BaGeO [R-3m] by vdW-DF-cx => calculated band gap 0.00 eV
ZnPb3O4 [Pmm2] by HSE06 => calculated band gap 2.51 eV
MgCdZn2Te4 [R3m] by PBEsol => calculated band gap 0.90 eV
HfTiSi2C4 [P3m1] by r2SCAN => calculated band gap 1.27 eV
In3Ga2AlN6 [P3m1] by HSE06 => calculated band gap 1.27 eV
ordered Mg0.2Zn0.8Se0.4Te0.6 [R3m] by r²SCAN+SOC => calculated band gap 0.96 eV
MgAs2 [P21/m] by HSE06 => calculated band gap 0.00 eV
V2CO [I41/amd] by HSE06 => calculated band gap 0.00 eV
Ag3GaP2O8 [C2/m] by r²SCANh => calculated band gap 2.88 eV
HfTaN [Cmmm] by HISS => calculated band gap 0.00 eV
SiGeO4 [Pnc2] by DD-PBE0 => calculated band gap 6.46 eV
ZnAs2 [I4122] by r2SCAN => calculated band gap 0.71 eV [lab value: ZnAs2 (P21/c): band gap = 0.9 eV (298 K)]
LiAgSe [Cmme] by DSH => calculated band gap 3.09 eV
Be8SeO7 [P3m1] by DD-r²SCANH => calculated band gap 7.09 eV
TiZr2Al [I4/mmm], at the lattice parameters of ScZr2Al by HSE06 => calculated band gap 0.00 eV
InBPAs [Pmm2] by HSE06 (remark: doubtful) => calculated band gap 0.42 eV